Q: What does rev-vdW-DF2 give for Sr4SeSI4 (C2/m)?
A: The formation energy is -2.09 eV/atom.

Task: estimate the optB86b-vdW result for W3Pt (Pm-3n) (remark: doubtful: it includes the strain energy of another functional's geometry).
Answer: formation energy 0.00 eV/atom

Task: estimate the HSE result for orthorhombic MnCoAlB2 (Amm2, no. 38) (remark: doubtful: it includes the strain energy of another functional's geometry).
Answer: formation energy 0.06 eV/atom

Q: What does PET-MAD-S 1.6 (machine-learned potential) give for B19 TiPt?
A: The formation energy is -1.00 eV/atom.

Q: What does r²SCAN+SOC give for orthorhombic BaMgAg (Pnma, no. 62) (remark: doubtful: it includes the strain energy of another functional's geometry)?
A: The formation energy is -0.20 eV/atom.

Task: estimate the GGA-PBEsol result for tetragonal RbLiZnO2 (I-4m2, no. 119).
Answer: formation energy -1.55 eV/atom

Task: estimate the WC result for hexagonal Sr3Ca2Al5Sn (P-6m2, no. 187) (remark: doubtful: it includes the strain energy of another functional's geometry).
Answer: formation energy -0.36 eV/atom

Task: estimate the PBEsol+D3(BJ) result for rhombohedral SiSbTe3 (R-3, no. 148) (remark: doubtful: it includes the strain energy of another functional's geometry).
Answer: formation energy -0.04 eV/atom

Task: estimate the rev-vdW-DF2 result for HfZrSn6S16 (Cm).
Answer: formation energy -0.81 eV/atom

Q: What does PET-OMAD-S (machine-learned potential) give for tetragonal Mg3Si2 (P4/mbm, no. 127)?
A: The formation energy is -0.07 eV/atom.

Task: estimate the GGA-PBEsol result for tetragonal BaGaAlSe4 (P4/nbm, no. 125).
Answer: formation energy -1.18 eV/atom

Q: What does HSE give for orthorhombic TlCuZrSe3 (Cmcm, no. 63)?
A: The formation energy is -1.03 eV/atom.

Task: estimate the MACE-MPA-0 (machine-learned potential) result for Zn4SiGe3O12 (Cm) (remark: doubtful: it relaxed to a cell whose proportions differ from the given one's by over 8%).
Answer: formation energy -1.87 eV/atom

Q: What does GGA-PBEsol give for trigonal Pd2Ni2AgIn5 (P3m1, no. 156)?
A: The formation energy is -0.26 eV/atom.

Q: What does GGA-PBEsol give for hexagonal Zr6SiSb2 (P-62m, no. 189)?
A: The formation energy is -0.79 eV/atom.

Q: What does PET-OMAD-S (machine-learned potential) give for Y2LuSc3Pd6 (Immm)?
A: The formation energy is -0.87 eV/atom.